Calculated properties

Crystal	Symmetry	Case	Functional	Remark	Electron band mass [m0]	lab value
ordered Mg0.5Zn0.5Cl2	C2/m	-	DFT-LDA	-	0.42	-
PbSi2N4	I-42d	-	GFN1-xTB (tight binding)	-	0.56	-
Sc5GaN6	C2/m	+3% shear strain between [001] and [010]	GGA-PBE	doubtful: the gap is so narrow that the bands may be inverted	0.24	-
GaSBr	Pmmn	-	GGA-PBEsol	doubtful	0.64	-
TlCl	Cmcm	(100) plane strained biaxially by +1%	GGA-PBEsol	doubtful	0.32	unstrained TlCl (Pm-3m): electron mass = 0.56 m_e (polaron mass, low temperature, cyclotron resonance)
ordered In0.25Al0.75As	R3m	-	GGA-PBE	-	0.07	-
Sr2HfPbO6	I4/m	-	GGA-PBEsol	-	0.41	-
Hf3SnO8	P2/m	external pressure of 3 GPa	mBJ	-	0.72	-
antifluorite K2O	Fm-3m	-	GGA-PBE	-	0.39	-
BiAsN2F2	C2/c	+3% [001]/[010] shear strain	PBE+D3(BJ)	doubtful: the k-points may have missed a band edge, or a crossing of bands	0.80	-
BiNbO4	P-4m2	-	GGA-PBEsol	doubtful	0.70	-
ordered GeS0.5Se0.25Te0.25	Pm	(001) plane strained biaxially by +3%	GLLB-SC	-	0.30	-
BaSc2HfO6	P4/mmm	-	GGA-PBEsol	-	0.56	-
Sc2YGa3N6	Cm	-	GGA-PBE	-	0.18	-
ordered Zr0.25Ti0.75O2	Immm	(001) plane strained biaxially by -1%	r2SCAN meta-GGA	-	1.03	-
YTaO4	P21	+3.38% shear strain between [001] and [010]	GGA-PBE	-	1.61	-
ScSi2TaO8	I-4m2	-	optB86b-vdW	-	1.82	-
Na4HgSb2	R-3m	-	GGA-PBEsol	-	0.17	-
ordered Hf0.25Ti0.75O2	C2/m	+0.75% [001] uniaxial strain	optB86b-vdW	doubtful	0.96	-
GaAlO3	R3	(0001) plane strained biaxially by +2%	GGA-PBEsol	-	0.31	-
SiGeN2O	Cc	-2% [100] uniaxial strain	GGA-PBE	-	0.43	-
TeI2	P42/mnm	-	rev-vdW-DF2	-	0.42	-
ordered Ni2Si0.5Ge0.5O4	F-43m	-	DFT-LDA	doubtful: the gap is so narrow that the bands may be inverted	0.62	-
Ge2Si	I-4m2	+2% biaxial (110) strain at constant perpendicular cell length	rev-vdW-DF2	doubtful: the gap is so narrow that the bands may be inverted	0.02	-